Simulation summary

rhombohedral Hf2Co3Al [R-3m, #166]; hybrid DFT (HSE06); bulk modulus: 178 GPa
triclinic AuAsS2 [P-1, #2]; DFT (r2SCAN); bulk modulus: 25 GPa
TiNbGe2Si2 [C2]; MACE-MPA-0 (machine-learned potential); bulk modulus: 173 GPa
trigonal CaLa2Te3 [P-3m1, #164]; DFT-PBEsol; bulk modulus: 52 GPa
ScPdNi4 [F-43m]; SG4; bulk modulus: 186 GPa
tetragonal BaHgIn3 [I-4m2, #119]; DFT (r2SCAN); bulk modulus: 40 GPa
Mg4AuTl [I422]; DFT-PBEsol; bulk modulus: 50 GPa
Pb6SnS7 [R-3m]; DFT-PBEsol; bulk modulus: 60 GPa
trigonal In3TePS [P3m1, #156]; DFT-PBEsol; bulk modulus: 66 GPa
tetragonal LuRu2B2 [I4/mmm, #139]; DFT (r2SCAN); bulk modulus: 127 GPa
trigonal ordered HfS1.25Te0.75 [P3m1, #156]; rVV10; bulk modulus: 34 GPa
monoclinic Sc2InAlN4 [Cm, #8]; PET-OMat-S (machine-learned potential); bulk modulus: 192 GPa
Hg5S3Te2 [R3m]; DFT-PBEsol; bulk modulus: 50 GPa
MnNi4 [Immm]; MACE-MPA-0 (machine-learned potential); bulk modulus: 166 GPa
RbNaTl2BrCl3 [Pm]; DFT-PBEsol; bulk modulus: 16 GPa
tetragonal Cu2NiAl3 [P4/mmm, #123]; hybrid DFT (HSE06); bulk modulus: 137 GPa
monoclinic BaCa3P4As4 [Cm, #8]; DFT (r2SCAN); bulk modulus: 50 GPa
trigonal ScTlGeCl6 [P312, #149]; DFT-PBEsol; bulk modulus: 19 GPa
hexagonal HfNbAsP [P6_3mc, #186]; DFT-PBEsol; bulk modulus: 159 GPa
trigonal HfSnSe2Te2 [P-3m1, #164]; HSE06+D3(BJ); bulk modulus: 40 GPa
tetragonal Hf2RhAu3 [P4mm, #99]; HISS; bulk modulus: 183 GPa
hexagonal TaAuCu [P-6m2, #187]; EAM (force field); bulk modulus: 140 GPa
orthorhombic Rb4AlGa3Si2Ge2 [Imm2, #44]; DFT-PBEsol; bulk modulus: 31 GPa
Ge4SSe2Te [P2/m]; DFT-PBEsol; bulk modulus: 64 GPa